Calculated properties

compound, system, method, remark, result
TiN(100) (clean surface), "reaction [C2H5O]* + Ru(tmm)(CO)3 → [C2H5O]Ru(tmm)(CO)2* + CO (Ru(tmm)(CO)3 = tricarbonyl(trimethylenemethane)ruthenium) at a full inhibitor layer of ethanol (bound by EtOH → C2H5O* + ½ H2; 6.7 per nm²), less one molecule per cell,, 1.78 nm² cell, gas at 10 Pa", transition-state theory on rev-vdW-DF2//r2SCAN+rVV10, "not checked against measurements; from a constrained structure, not a true saddle; with estimated vibrations", log10 of the rate constant of the reaction from the adsorbed state in s⁻¹ (250 °C) -26.6
an O vacancy in amorphous In-Ga-Zn oxide (In:Ga:Zn = 1:3:2), -, DD-PBE0, a learned potential made the glass; may be too deep; leaves out levels buried in the valence band, standard deviation over sites of the filled Kohn-Sham defect level (charge 0) 0.29 eV
"CHF3 adsorbed on hydroxylated m-HfO2(-111), 2.3 terminal + 2.3 bridging OH nm⁻²", "coverage 0.76 per nm², intact", r2SCAN+rVV10, not checked against measurements, adsorption energy (negative if bound) -0.68 eV
the reaction AlHCl* → AlCl* + H* on Al-terminated Al3Ta(110), -, RPBE//rev-vdW-DF2, this method puts whole depositions too far uphill, reaction energy (each species adsorbed separately) 0.64 eV
gas-phase reaction Ru(cymene) + Si(OH)(NH2)3 → RuH(OSi(NH2)3)(cymene), second reactant: a molecular model of a silanol on nitride; surface modeled: silicon nitride; cymene: p-cymene, ωB97X-D3(BJ), -, Hirshfeld charge on the Ru in the product 0.39 e
gaseous Ru(tBu-dad), "name: (1,4-di-tert-butyl-1,4-diazabutadiene)ruthenium", ωB97M-V//ωB97X-D3(BJ), not checked against measurements; a ground state's spin is unsure, adiabatic ionization energy 5.18 eV; vertical electron affinity 0.37 eV; adiabatic electron affinity 0.54 eV
aqueous oxidation of the Si-H bond of Si(OSiH3)3-H (a cluster model of silicon's native oxide) by H2O2 with HF, "3 further explicit waters, etchant at 1 mol/L, its parts already together, multistep oxidation", LC-ωPBE-D3(BJ)/SMD//B3LYP-D4, "this method missed its lab check; in ωB97M-V/SMD it lies below a neighboring minimum, so is no barrier from that side", "Gibbs energy of the first transition state relative to the separated reactants (Si-O forms and H transfer, 25 °C) 75.7 kJ/mol"
4H-silicon carbide, "Ge replacing Si adjacent to a missing C atom (GeSi–VC), 4H polytype, charge -1, spin 1/2, on the hexagonal site of C and the hexagonal site of Si, about C1 symmetry, nucleus: Ge with 3 C at 1.99 to 2.02 Å, part of the defect, 2.97 Å from the atom with the most spin", PBEsol on HSE06 geometries, -, quadrupole coupling eQVzz/h of ⁷³Ge 36.5 MHz; net spin on the atom (in its Voronoi cell) 0.075 electrons